* ordered CoAl$_{0.75}$Ga$_{1.25}$ (P$\bar{4}$3m): HSE06 (remark: doubtful: it includes the strain energy of another functional's geometry) E$_{mix}$ (ref. CoAl$_{2}$ and CoGa$_{2}$, both Fm$\bar{3}$m) -4.282 meV atom⁻¹